DFT results

MgAlSiN3 (space group P21, #4) was studied in DFT-HSE06, where its theoretical band gap equals 5.55 eV. Within DSH, GaSiO3 (space group P-31m, #162) is found to have a theoretical band gap of 7.00 eV. Within DFT-HSE06, intermetallic CaHf2Pt2 (space group I4/mmm, #139) is found to have a theoretical band gap of 0.00 eV. Within DFT-HSE06, AlBP2 (space group P-4m2, #115) (at 4 GPa) is found to have a theoretical band gap of 1.31 eV. SrMgZnAl (space group F-43m) (at 1.5 GPa) was studied in DFT-r2SCAN, where its theoretical band gap equals 0.00 eV. Ir4Pt2NiRhAl4 (space group I4mm) was studied in DFT-PBEsol, where its theoretical band gap equals 0.00 eV. TiS2 (space group P21/c) was studied in B3PW91, where its theoretical band gap equals 1.27 eV. In experiments on TiS2 (C6 (CdI2 type), P-3m1), the optical gap is 0.7 eV (298 K, near-stoichiometric, slightly Ti-rich). Within mBJ, AgInSnTe3Se (space group P1, #1) is found to have a theoretical band gap of 1.19 eV. Within SCAN+rVV10, YHBrI (space group P63mc, #186) is found to have a theoretical band gap of 3.49 eV. SrH2CdO2Cl2 (space group P3m1, #156) was studied in mBEEF, where its theoretical band gap equals 3.80 eV. Within DD-RSH-CAM, monoclinic Y2O3 (space group C2/m) (+1.5% uniaxial strain along [100]) is found to have a theoretical band gap of 7.06 eV. In the lab, unstrained Y2O3 (cubic, Ia-3) shows a band gap of 5.6 eV. Al2SSe2 (space group Cm, #8) was studied in DFT (LDA), where its theoretical band gap equals 1.27 eV.